| Formula | Symmetry | Method | Result |
|---|---|---|---|
| monoclinic Cr2 Ga2 V1 | C2/m | DFT (r2SCAN) | elastic stiffness constant C$_{44}$ 100 GPa; elastic stiffness constant C$_{55}$ 81.7 GPa; elastic stiffness constant C$_{66}$ 118 GPa; elastic stiffness constant C$_{15}$ -7.9 GPa; elastic stiffness constant C$_{25}$ 16.1 GPa; elastic stiffness constant C$_{35}$ -11.9 GPa |
| triclinic Ag5 Ba1 S4 | P-1 | r2SCAN+rVV10 | elastic stiffness constant C$_{44}$ 16.2 GPa; elastic stiffness constant C$_{55}$ 15.5 GPa; elastic stiffness constant C$_{66}$ 14.6 GPa; elastic stiffness constant C$_{14}$ 10.6 GPa; elastic stiffness constant C$_{15}$ -3.3 GPa; elastic stiffness constant C$_{16}$ -10.1 GPa |
| Ba2Ti6O13 | C2/m | r2SCAN+U | elastic stiffness constant C$_{46}$ 2.8 GPa |
| monoclinic Nb7 Ta2 | C2/m | DFT (r2SCAN) | elastic stiffness constant C$_{44}$ 44.3 GPa; elastic stiffness constant C$_{55}$ 49.8 GPa; elastic stiffness constant C$_{66}$ 41.1 GPa; elastic stiffness constant C$_{15}$ -9.2 GPa; elastic stiffness constant C$_{25}$ 15.7 GPa; elastic stiffness constant C$_{35}$ -5.3 GPa |
| monoclinic Al3 Ta2 | C2/m | DFT (r2SCAN) | elastic stiffness constant C$_{11}$ 296 GPa; elastic stiffness constant C$_{12}$ 92.9 GPa; elastic stiffness constant C$_{13}$ 67.2 GPa; elastic stiffness constant C$_{22}$ 224 GPa; elastic stiffness constant C$_{23}$ 138 GPa; elastic stiffness constant C$_{33}$ 249 GPa |
| BiInS2 | P21/m | r2SCAN+rVV10 | elastic stiffness constant C$_{44}$ 3.9 GPa; elastic stiffness constant C$_{55}$ 6.9 GPa; elastic stiffness constant C$_{66}$ 27.7 GPa; elastic stiffness constant C$_{15}$ -4.2 GPa; elastic stiffness constant C$_{25}$ -0.5 GPa; elastic stiffness constant C$_{35}$ -14.8 GPa |
| V8O15 | P-1 | r2SCAN+U | elastic stiffness constant C$_{11}$ 336 GPa; elastic stiffness constant C$_{12}$ 146 GPa; elastic stiffness constant C$_{13}$ 144 GPa; elastic stiffness constant C$_{22}$ 373 GPa; elastic stiffness constant C$_{23}$ 118 GPa; elastic stiffness constant C$_{33}$ 353 GPa |
| rhombohedral Co2 Fe1 Ge1 O6 | R3 | r2SCAN+U | elastic stiffness constant C$_{11}$ 383 GPa; elastic stiffness constant C$_{12}$ 161 GPa; elastic stiffness constant C$_{13}$ 137 GPa; elastic stiffness constant C$_{33}$ 327 GPa; elastic stiffness constant C$_{44}$ 81.1 GPa; elastic stiffness constant C$_{14}$ 9.9 GPa |
| monoclinic C$_{10}$H$_{12}$CuN$_{8}$S$_{2}$ | P2$_{1}$/c | r2SCAN+rVV10 | elastic stiffness constant C$_{46}$ -1.2 GPa |
| triclinic C$_{16}$H$_{26}$N$_{2}$O$_{7}$ | P1 | r2SCAN+rVV10 | elastic stiffness constant C$_{24}$ 2.4 GPa; elastic stiffness constant C$_{25}$ -0.8 GPa; elastic stiffness constant C$_{26}$ -0.3 GPa; elastic stiffness constant C$_{34}$ -3.2 GPa; elastic stiffness constant C$_{35}$ 0.6 GPa; elastic stiffness constant C$_{36}$ 1.2 GPa |
| orthorhombic Au7 Ca3 Ge2 Sn2 | Imm2 | DFT (r2SCAN) | elastic stiffness constant C$_{11}$ 142 GPa; elastic stiffness constant C$_{12}$ 57.6 GPa; elastic stiffness constant C$_{13}$ 76.9 GPa; elastic stiffness constant C$_{22}$ 104 GPa; elastic stiffness constant C$_{23}$ 67.5 GPa; elastic stiffness constant C$_{33}$ 97.1 GPa |
| tetragonal Pt3 Si4 Sr2 Zn1 | P-4m2 | DFT (r2SCAN) | elastic stiffness constant C$_{11}$ 190 GPa; elastic stiffness constant C$_{12}$ 61.1 GPa; elastic stiffness constant C$_{13}$ 91.5 GPa; elastic stiffness constant C$_{33}$ 185 GPa; elastic stiffness constant C$_{44}$ 61.4 GPa; elastic stiffness constant C$_{66}$ 31.6 GPa |
| monoclinic Ca3 Ge2 Ni4 | C2/m | DFT (r2SCAN) | elastic stiffness constant C$_{11}$ 110 GPa; elastic stiffness constant C$_{12}$ 38.6 GPa; elastic stiffness constant C$_{13}$ 44.9 GPa; elastic stiffness constant C$_{22}$ 180 GPa; elastic stiffness constant C$_{23}$ 60.9 GPa; elastic stiffness constant C$_{33}$ 133 GPa |
| SrCo2(PO4)2 | P-1 | r2SCAN+U | elastic stiffness constant C$_{44}$ 55.2 GPa; elastic stiffness constant C$_{55}$ 43.6 GPa; elastic stiffness constant C$_{66}$ 47.4 GPa; elastic stiffness constant C$_{14}$ 11.0 GPa; elastic stiffness constant C$_{15}$ 17.6 GPa; elastic stiffness constant C$_{16}$ 3.9 GPa |
| La4Ga2Sn5 | P2/m | DFT (r2SCAN) | elastic stiffness constant C$_{44}$ 47.2 GPa; elastic stiffness constant C$_{55}$ 37.0 GPa; elastic stiffness constant C$_{66}$ 50.0 GPa; elastic stiffness constant C$_{15}$ -5.5 GPa; elastic stiffness constant C$_{25}$ 1.2 GPa; elastic stiffness constant C$_{35}$ 0.9 GPa |
| monoclinic S3 Ta2 | P2$_{1}$/m | DFT (r2SCAN) | elastic stiffness constant C$_{11}$ 153 GPa; elastic stiffness constant C$_{12}$ 57.5 GPa; elastic stiffness constant C$_{13}$ 71.5 GPa; elastic stiffness constant C$_{22}$ 155 GPa; elastic stiffness constant C$_{23}$ 67.0 GPa; elastic stiffness constant C$_{33}$ 174 GPa |
| monoclinic S2 Sn1 Sr2 Te2 | P2$_{1}$/m | r2SCAN+rVV10 | elastic stiffness constant C$_{46}$ -6.4 GPa |
| Sr2Pt2Al | C2/c | DFT (r2SCAN) | elastic stiffness constant C$_{44}$ 31.1 GPa; elastic stiffness constant C$_{55}$ 39.7 GPa; elastic stiffness constant C$_{66}$ 35.9 GPa; elastic stiffness constant C$_{15}$ -7.1 GPa; elastic stiffness constant C$_{25}$ 2.3 GPa; elastic stiffness constant C$_{35}$ -7.9 GPa |
| monoclinic Ba2 Ga3 In1 | Cm | DFT (r2SCAN) | elastic stiffness constant C$_{46}$ 1.0 GPa |
| monoclinic La5 Sn5 Zn2 | C2/m | DFT (r2SCAN) | elastic stiffness constant C$_{11}$ 114 GPa; elastic stiffness constant C$_{12}$ 38.0 GPa; elastic stiffness constant C$_{13}$ 27.6 GPa; elastic stiffness constant C$_{22}$ 106 GPa; elastic stiffness constant C$_{23}$ 42.1 GPa; elastic stiffness constant C$_{33}$ 73.8 GPa |
| tetragonal Ca1 Ge2 Pd1 Ru1 | I-4m2 | DFT (r2SCAN) | elastic stiffness constant C$_{11}$ 194 GPa; elastic stiffness constant C$_{12}$ 83.0 GPa; elastic stiffness constant C$_{13}$ 68.4 GPa; elastic stiffness constant C$_{33}$ 161 GPa; elastic stiffness constant C$_{44}$ 55.4 GPa; elastic stiffness constant C$_{66}$ 86.2 GPa |
| Sr2Pt2Au | Immm | DFT (r2SCAN) | elastic stiffness constant C$_{11}$ 141 GPa; elastic stiffness constant C$_{12}$ 91.3 GPa; elastic stiffness constant C$_{13}$ 43.2 GPa; elastic stiffness constant C$_{22}$ 133 GPa; elastic stiffness constant C$_{23}$ 50.9 GPa; elastic stiffness constant C$_{33}$ 115 GPa |
| orthorhombic Rh$_{2}$O$_{3}$ (rhodium sesquioxide) | Pbcn | DFT (r2SCAN) | elastic stiffness constant C$_{44}$ 161 GPa; elastic stiffness constant C$_{55}$ 110 GPa; elastic stiffness constant C$_{66}$ 109 GPa |
| monoclinic Mo1 Na1 O5 Sb1 | P2$_{1}$/c | DFT (r2SCAN) | elastic stiffness constant C$_{46}$ 4.4 GPa |